Simulation summary

Within r2SCAN meta-GGA, a Ga atom (bonded to 4 O; to 5 O without the defect; 2.27 Å from the defect) at an O vacancy (charge +2; the missing O was bonded to 4 Ga; nearest metals Ga at 2.1 Å, Ga at 2.3 Å, Ga at 2.4 Å, Ga at 2.7 Å and Ga at 3.1 Å) in amorphous In-Ga-O with In:Ga = 1:5 (remark: not checked against measurements; a learned potential made the glass; includes a lasting rearrangement of the glass; without the cell's charged background, about 0.2 eV higher per unit of positive charge; with the core hole its sign may differ) is found to have an initial-state chemical shift of the Ga 1s binding energy from its mean in the defect-free film of 0.52 eV and an initial-state Ga 1s core-level binding energy shift relative to the same atom in the defect-free structure of 0.46 eV.